Computed values

formula	symmetry	functional	permittivity at 633 nm (ε1)	permittivity at 633 nm (ε2)
tetragonal BaRh4Ge6	I-42m, #121	r²SCAN	14	20
monoclinic Ca2Ag2Al3	C2/m, #12	r²SCAN	-7.6	17
tetragonal Mg5Pt2AgIn2	P4/mbm, #127	r²SCAN	-22	13
tetragonal Ca2RhAg	P4/mmm, #123	r²SCAN	-12	9.5
Au2TiAl	Fm-3m	r²SCAN	5.1	12
Y2Pd4GeSi3	P-4m2	r²SCAN	-6.8	13
Sc4B3C4	Cmmm	r²SCAN	5.8	8.7
cubic MgZrNiPt	F-43m, #216	r²SCAN	-0.24	11
tetragonal LaCo2B2C	I4/mmm, #139	r²SCAN	-0.97	24
Nb5Cr4Fe	P4/mmm	r²SCAN	9.5	33
rhombohedral BaPt2Au	R-3m, #166	r²SCAN	-2.2	6.4
hexagonal Nb6MnGa2	P-62m, #189	r²SCAN	0.25	25
tetragonal Tl4SnSe3	I4/mcm, #140	r²SCAN+rVV10	21	17
monoclinic BaGeP	P2_1/m, #11	r²SCAN+rVV10	6.1	6.4
rhombohedral Sc4RhPt2Ag	R-3m, #166	r²SCAN	-4.6	8.6
tetragonal MgZr4Co5	P4/mmm, #123	r²SCAN	7.8	18
tetragonal Ta2WFe	P4/mmm, #123	r²SCAN	6.6	26
rhombohedral CaMgAu2	R-3m, #166	r²SCAN	-9.1	12
rhombohedral BaSrPtZn	R3m, #160	r²SCAN+rVV10	-7.2	9.6
orthorhombic YRuCu	Imma, #74	r²SCAN	-2.9	27
UFeGa	P-62m	r²SCAN	-1.4	26
YFeBC	P4/nmm	r²SCAN	4.6	15
rhombohedral UAs	R-3m, #166	r²SCAN	6.4	8.8
monoclinic Sr2AgSi	P2_1/m, #11	r²SCAN	-2.7	13